| formula | space group | system | functional | remark | result |
|---|---|---|---|---|---|
| (100) monoclinic NbTa2Ti3C6 surface | C2/m, #12 | film thickness 14.0 Å | r²SCAN | - | workfunction 3.90 eV |
| monoclinic Ni2CoCl5Br | Cm, #8 | - | r2SCAN0 | doubtful: it includes the strain energy of another functional's geometry | ΔE_mix vs. Cm Ni3Cl5Br and Cm Co3Cl5Br 2.461 meV per atom |
| trigonal Nb2Ta2BC | P-3m1, #164 | - | LDA | - | average DOS within approximately ±0.2 eV of the Fermi level 0.636 states/eV per atom |
| monoclinic MoSeS | C2/m, #12 | ultrathin sheet, 1-layer | PBE+D3(BJ) | - | computed lowest direct band-gap energy E_dir 1.665 eV |